With r2SCAN+rVV10, we obtain for Ta3WSeS7 (space group R3m) a volume of 20 Å^3/atom. With r²SCAN, we obtain for TiFeCo2Ir2Al2 (space group P-4m2, #115) a d ln μ/d ln V of the magnetic moment μ of 0.63 and a bulk modulus −V(∂P/∂V) of 211 GPa. Calculations on the Sr-Pt-Zn-Al compound Sr2PtZn3Al4 (space group P-4m2, #115) with r²SCAN yield a worst-axis ρ_0λ of 22.6 ×10⁻¹⁶ Ω m². Calculations on K2NiF4-type Sr2ZrO4 with r²SCAN yield a m_e* in the ab plane of 0.38 mₑ and an electron effective mass m_e* along the c direction of 44 mₑ. With HSE, we obtain for TlGdSiSe4 (space group P21, #4) a theoretical E_gap of 2.8 eV. With r²SCAN, we obtain for Sc4Mg5Ni2 (space group P2/m) an optical absorption per unit volume of a small spherical particle in water between 400 and 700 nm of 23 μm²/μm³ and an optical absorption per unit volume of a small spherical particle in water between 700 and 1350 nm of 5.5 μm²/μm³. With r²SCAN, we obtain for the Hf-Mo-In compound Hf4MoIn3 (space group P4/mmm, #123) a reflectance at a wavelength of 450 nm of 51 %, a reflectance at a wavelength of 550 nm of 54 %, a reflectance at a wavelength of 633 nm of 56 % and a reflectance at a wavelength of 650 nm of 56 %. Calculations on LaAu3Sb2 (lanthanum gold antimonide) (space group P-1, #2) with r²SCAN yield a 5d-projected local density of states at the Fermi level per eV per lanthanum atom of 0.20, a 4f-projected local density of states at the Fermi level per eV per lanthanum atom of 0.054, a 5d-projected local density of states at the Fermi level per eV per gold atom of 0.030, a 5s-projected local density of states at the Fermi level per eV per antimony atom of 0.027 and a 5p-projected local density of states at the Fermi level per eV per antimony atom of 0.14. With r²SCAN, we obtain for Co2N (space group Cmmm) a maximum integrated spin magnetization within an atomic sphere of 1.63 Bohr magnetons and a relative energy of the lowest-lying non-altermagnetic spin structure (lowest altermagnet taken as zero) of -111 meV per magnetic atom. With r²SCAN, we obtain for the La-Pt-Sn compound La3Pt8Sn3 (space group C2/m, #12) an electron occupation of the 5d subshell per lanthanum atom of 2.0, an E_F-referenced center of mass of the occupied La 5d partial DOS of -3.08 eV, an electron occupation of the 4f subshell per lanthanum atom of 0.2, an E_F-referenced center of mass of the occupied La 4f partial DOS of -2.34 eV, an electron occupation of the 5d subshell per platinum atom of 9.0 and an E_F-referenced center of mass of the occupied Pt 5d partial DOS of -3.36 eV. With r²SCAN, we obtain for Y3Mg3PtCuAu (space group P-6, #174) an electronic density of states at the Fermi level N(E_F) of 0.76 per eV per atom. With r2SCAN+rVV10, we obtain for AuTlSb (gold thallium antimonide) (space group Pna21, #33) (remark: metallic, and in good metals electrons carry most of the heat) a Pugh ratio (K/G) of 3.36, a longitudinal elastic wave velocity (v_l) of 2.80 km/s, a transverse sound velocity of 1.29 km/s, an average elastic wave velocity v_m of 1.46 km/s, a Θ_D of 146 K and a κ_ph,min of 0.34 W m⁻¹ K⁻¹. With r²SCAN, we obtain for Ti6GaC3 (titanium gallium carbide) (space group P21/m, #11) a d ln μ/d ln V of the magnetic moment μ of 0.05 and a bulk modulus −V(∂P/∂V) of 152 GPa. With r²SCAN, we obtain for KSc3Cr2O8(OH)6 (space group R-3m) an in-plane (ab) hole effective mass of 1.9 mₑ and a c-axis hole mass m_h,c of 11 mₑ. Calculations on Ga2TeSeS (space group Cc) with r2SCAN+rVV10 yield an electron effective mass at 4° from the a axis of 0.26 mₑ, a conduction-band effective mass along b of 0.32 mₑ and an electron effective mass at 4° from c* of 1.0 mₑ. Calculations on AmGeO (space group R-3m, #166) with HSE yield a theoretical E_gap of 1.1 eV. Calculations on Ag2F3 (silver fluoride) (space group C2/c, #15) with r²SCAN yield a bulk elastic modulus of 53 GPa. Calculations on RaNiIO6 (space group P312) with r²SCAN yield a net magnetization of 0.1 Bohr magnetons per atom. Calculations on the Zr-Rh-Zn compound Zr3Rh2Zn (space group P4/mmm, #123) with r²SCAN yield an interband part of Im ε(ω) at a photon energy of 0.5 eV of 55, an interband part of Im ε(ω) at a photon energy of 0.75 eV of 57, an interband part of Im ε(ω) at a photon energy of 1 eV of 42, an interband part of Im ε(ω) at a photon energy of 1.25 eV of 34, an interband part of Im ε(ω) at a photon energy of 1.5 eV of 27 and an interband part of Im ε(ω) at a photon energy of 2 eV of 19. With r²SCAN, we obtain for Cs3SrPu2O9 (cesium strontium plutonium oxide) (space group Cm, #8) an energy separation to the next valence band of the same spin of 0.75 eV. Calculations on the Mn-Co-Pt compound Mn6CoPt (space group P4/mmm, #123) with r²SCAN yield a formation energy per atom of -0.3 eV/atom. With r²SCAN, we obtain for Ca4Co3C5 (calcium cobalt carbide) (space group P-1, #2) an average Bader charge of Ca of 1.43 e, an average Bader charge of Co of -0.13 e and an average Bader charge of C of -1.07 e. Calculations on Y6Cu5Al (space group Cmmm) with r²SCAN yield a worst-axis ρ_0λ of 20.6 ×10⁻¹⁶ Ω m². Calculations on the Nb-Pd-Sn compound Nb2PdSn (space group Immm, #71) with r²SCAN yield an average Bader charge of Nb of 0.64 e, an average Bader charge of Pd of -1.08 e and an average Bader charge of Sn of -0.19 e.